At the PET-OMat-S (machine-learned potential) level, triclinic ordered PbSi₂.₅Ge₂.₅ [P-1] (2 + 2 superlattice) shows a bulk modulus K of 56 GPa.
According to PET-OMAD-S (machine-learned potential), tetragonal ordered Mo₀.₅W₀.₅ [P4/nmm] (2 + 2 superlattice) has a bulk modulus K of 278 GPa.
At the r2SCAN level, wurtzite GeC [P6₃mc] shows a bulk modulus K of 189 GPa.
According to PBEsol, orthorhombic ordered Ta₀.₅Nb₀.₅Pd [Pmma] (1 + 1 superlattice) has a bulk modulus K of 217 GPa.
According to PET-MAD-S 1.6 (machine-learned potential), monoclinic TaTiNbMo₃ [P2/c] (2 + 2 superlattice) has a bulk modulus K of 155 GPa.
According to PET-OMat-S (machine-learned potential), tetragonal Nb₂CoIrSi₂ [P-4m2] (2 + 2 superlattice) has a bulk modulus K of 188 GPa.
According to PET-OMat-S (machine-learned potential), monoclinic ZrScCu₂Si₂ [P2₁/m] (1 + 1 superlattice) has a bulk modulus K of 128 GPa.
According to MACE-MPA-0 (machine-learned potential), tetragonal HfZrNi₂Ge₄ [P4mm] has a bulk modulus K of 120 GPa.
According to PET-OMat-S (machine-learned potential), MnGaB [C2/m] has a bulk modulus K of 139 GPa.
At the PET-OMat-S (machine-learned potential) level, monoclinic TaNbB₃ [C2/m] (2 + 2 superlattice) shows a bulk modulus K of 276 GPa.
According to PBEsol, tetragonal YScN₂ [P4/mmm] (1 + 1 superlattice) has a bulk modulus K of 186 GPa.
At the PET-OMat-S (machine-learned potential) level, monoclinic Ca₂LaScCu₂Se₆ [Pm] (1 + 1 superlattice) shows a bulk modulus K of 48 GPa.
At the PET-OMat-S (machine-learned potential) level, orthorhombic Ag₂SiSTe₂ [Cmc2₁] shows a bulk modulus K of 40 GPa.
At the PET-MAD-S 1.6 (machine-learned potential) level, Sc4Zn2SeS [C2/m] (2 + 2 superlattice) shows a bulk modulus K of 77 GPa.
According to PET-OMat-S (machine-learned potential), LaScZr2P4 [P2/m] (1 + 1 superlattice) has a bulk modulus K of 102 GPa.
According to PET-MAD-S 1.6 (machine-learned potential), Hf2GaC [R-3m] has a bulk modulus K of 137 GPa.